| formula | space group | functional | direct absorption onset at α = 1 μm⁻¹ [eV] | calculated absorption threshold measured from the band-gap energy [eV] | direct absorption onset at α = 10 μm⁻¹ [eV] | direct-transition absorption coefficient α(589 nm) [per μm] | ideal solar cell efficiency for a 0.5 μm thick absorber with direct absorption only [%] |
|---|---|---|---|---|---|---|---|
| LiNO3·3H2O | Cmcm, No. 63 | r2SCAN+rVV10 shifted to the HSE06 gap | 5.92 | 0.46 | 6.74 | 0.00 | 0.0 |